Simulation summary

Task: estimate the scalar-relativistic r2SCAN result for the magnesium–copper neutral-atom pair in isolation (energies in the center-of-mass system, collision at zero impact parameter, lowest state found) (remark: not checked against measurements).
Answer: minimum internuclear distance at a collision energy of 1000 eV 0.4399 Å and minimum internuclear distance at a collision energy of 3000 eV 0.2909 Å

Task: estimate the HSE06 ΔSCF on r2SCAN geometries result for an O atom (neighbours Zn at 1.98 Å (which has 4 O), Zn at 2.02 Å (4 O), In at 2.18 Å (6 O), In at 2.23 Å (6 O); 3.78 Å from the defect) at an O vacancy holding one H (charge +1; as H on metal; the missing O was bonded to 4 Zn; nearest metals Zn at 1.9 Å, Zn at 2.0 Å, Zn at 2.0 Å, Zn at 2.8 Å and Zn at 3.1 Å) in In-Zn-O in the amorphous phase (In:Zn at. ratio 1:5) (remark: not checked against measurements; a learned potential made the glass; without the cell's charged background, about 0.2 eV higher per unit of positive charge).
Answer: O 1s BE shift vs. mean O BE of the defect-free film -0.09 eV

Task: estimate the r2SCAN with HSE06 band edges result for Fe_Hf in ZrHfO4 (Cmmm, #65) (remark: less sure for a partly filled d or f shell; the host's gap may be too narrow; this method missed its lab check).
Answer: transition level ε(−1/−2) measured from the VBM 3.37 eV and transition level ε(−1/−2) measured down from the CBM 1.93 eV

Task: estimate the LAK + Landauer transport result for the Mg-decorated (10-11)[1-210] symmetric tilt grain boundary in hcp Ru (occupying Ru lattice sites, 2.53 solutes per nm²) (remark: the same calculation in r2SCAN missed its lab check on pure metals' clean boundaries; may not be converged).
Answer: RA_doped − RA_clean 0.302 fΩ m², resistance–area product (RA) 0.590 fΩ m², mean probability of electron backscattering at the interface 49.0 % and conductance per area from the Landauer formula 0.8302 ×10¹⁵ S/m²

Q: What does HSE06 on r2SCAN geometries give for a recoiling O atom in HfO2 (monoclinic baddeleyite structure, axes a < b < c, β = 99°, bonded to 3 Hf, 192-atom cell at 0 K, kicked about 3° off the line of one of its bonds, towards that neighbour, 3° from pointing at a bonded neighbour, 68° from the c axis, on a line that passes 0.1 Å from the Hf atom 2.0 Å ahead, one trajectory after a recoil of 35.7 eV) (remark: not checked against measurements; the pseudopotentials are a few % off in the closest collision)?
A: The trajectory's peak potential energy above that of the defect-free crystal is 32.94 eV.

Task: estimate the PBE0-D3(BJ) result for gaseous [Li(OtBu)]2.
Answer: μ 0.14 D, orbital energy of the HOMO -6.25 eV, computed frontier orbital energy gap 5.66 eV, vibrational zero-point energy 664.6 kJ mol⁻¹, standard absolute molar entropy, 298 K 533 J/(mol K) and harmonic vibrational frequency of the most intense IR band 1253 cm^-1

Task: estimate the RPBE//rev-vdW-DF2 result for Co(CH3CH(CH3)NC(CH3)NC(CH3)CH3)(iPr-amd) adsorbed on Co/Si-terminated CoSi(100) (iPr-amd: N,N'-diisopropylacetamidinate) (remark: the same calculation in rev-vdW-DF2 missed its lab check; some starts fell apart, so it may be short-lived).
Answer: formation energy w.r.t. Co(s) + CH4(g) + NH3(g) + H2(g) 19.04 eV

Task: estimate the r2SCAN-D4//PBE0-D3(BJ) result for the gas-phase reaction Al(OEt)3 → Al(OH)(OEt)2 + C2H4 (remark: not checked against measurements).
Answer: heat of reaction at 298 K (ΔH, negative if exothermic) 57.3 kJ mol⁻¹

Q: What does r2SCAN+rVV10 give for Hf(NEt2)4 adsorbed on bare W(110) (not dissociated, surface concentration 0.67E14 cm-2)?
A: The closest bonding distance of adsorbate N to surface W is 2.28 Å, the closest bonding distance of adsorbate H to surface W is 2.09 Å, the largest Hf-N bond length change upon adsorption is 0.152 Å, the largest C-H bond length change upon adsorption is 0.043 Å and the largest C-N bond length change upon adsorption is 0.043 Å.

Q: What does r2SCAN+rVV10//rev-vdW-DF2 give for the GeI4 crystal (molecular crystal, space group Pa-3, 8 formula units per primitive cell, hypothetical packing copied from the Si analogue) (remark: the same calculation in rev-vdW-DF2 missed its lab check on differences between like compounds)?
A: The sublimation energy at 0 K without ZPE is 80.9 kJ mol⁻¹ and the heat of sublimation at 298 K is 76.0 kJ mol⁻¹.

Q: What does r2SCAN meta-GGA give for an O atom (bonded to 2 Ga and 1 Zn at 1.79 to 1.93 Å) in amorphous Ga-Zn oxide (Ga:Zn = 5:1) (defect-free, quenched sample 1) (remark: such values missed their lab check; a learned potential made the glass)?
A: The electric quadrupole coupling constant C_Q of the O-17 nucleus is 4.52 MHz and the EFG asymmetry parameter η is 0.47.

Q: What does HSE06 hybrid DFT give for Fe_i in AlSb (F-43m, #216) (remark: a lower state may be missing; this method missed its lab check)?
A: The highest thermodynamically stable charge state is 1 e.